Simulation summary

According to r2SCAN, tetragonal CaRu4P3 (P4/mmm, tetragonal) (remark: metallic, and in good metals electrons carry most of the heat) has a bulk/shear modulus ratio of 1.54, a longitudinal wave speed c_L of 5.19 km s⁻¹, a speed of sound (transverse waves) of 3.06 km s⁻¹, a Debye velocity of 3.39 km s⁻¹, a Θ_D of 406 K and a minimum lattice thermal conductivity κ_min of 1.0 W/m·K.
At the r2SCAN level, rhombohedral Ba3Sr2In2 (R-3m, rhombohedral) shows a bulk modulus of 19 GPa.
At the r2SCAN level, monoclinic La2AgS4 (P21/c, monoclinic) shows an average Bader volume of Ag of 19.7 Å3, an average Bader volume of La of 20.9 Å3 and an average Bader volume of S of 25.3 Å3.
At the r2SCAN level, orthorhombic ScNiGa (Pnma, orthorhombic) shows an abs(C_Q) for Ni of 18.3 MHz, a highest zero-field quadrupole resonance frequency of the Ni nuclei of 9.80 MHz, a zz component of the Ga electric-field-gradient tensor in its principal axis system of 7.80 ×10²¹ V/m², a Ga-site field-gradient asymmetry parameter of 0.20, an abs(C_Q) for Ga of 32.3 MHz and a highest zero-field quadrupole resonance frequency of the Ga nuclei of 16.2 MHz.
At the r2SCAN level, hexagonal TiMo2GaC2 (P63/mmc, hexagonal) shows a reflection dip wavelength λ_dip of 520 nm and a reflectivity at the dip of 46 %.
At the r2SCAN+U level, monoclinic copper cobaltite (CuCo2O4) (Cm, monoclinic) shows an energy above hull (E_hull) of 30 meV atom⁻¹ and a ρ of 6.12 g/cc.
According to r2SCAN+rVV10, monoclinic C16H8I2N2O2 (P21/c, monoclinic) has a hole eff. mass (b direction) of 2.6 m₀ and a m*_h (9° off [10−1]) of 17 m₀.
At the r2SCAN level, K2Co2PdSe4 (Fmmm) shows a per-atom electron population of the occupied K(3p) states of 6.0, a DOS-weighted average of E − E_VBM over occupied K 3p states of -14.76 eV, a per-atom electron population of the occupied Co(3d) states of 7.7, a DOS-weighted average of E − E_VBM over occupied Co 3d states of -1.80 eV, a per-atom electron population of the occupied Pd(4d) states of 9.0 and a DOS-weighted average of E − E_VBM over occupied Pd 4d states of -3.10 eV.
According to r2SCAN, trigonal SrAlSnH (P3m1, trigonal) has an electron effective mass for density of states calculations of 1.3 m₀, a CB effective density of states at 300 K of 3.8e+19 cm⁻³, an energy separation to the next conduction band of 1.00 eV, an effective mass of holes of 0.27 m₀, a valence-band density-of-states effective mass of 0.50 m₀ and a VB effective density of states at 300 K of 9e+18 cm⁻³.
At the r2SCAN level, tetragonal LiZr3Ir4 (I4/mmm, tetragonal) shows a nearest-neighbour Zr–Ir distance of 2.76 Å and a nearest-neighbour Li–Ir distance of 2.78 Å.
According to r2SCAN+rVV10, tetragonal Rb2CuBr4 (P4/mmm, tetragonal) has a volume per atom of 36 Å³ per atom.
According to r2SCAN, monoclinic Sc6Sb5As (C2/m, monoclinic) has an ω_p of 2.62 eV, a root-mean-square Fermi velocity of 6.71 ×10⁵ m/s, a λ × ρ_0 of 49.1 ×10⁻¹⁶ Ω m², a lowest plasma frequency ω_p of 2.56 eV, a plasma frequency along the direction where it is highest of 2.66 eV and a resistivity–mean free path product along the best axis of 47.6 ×10⁻¹⁶ Ω m².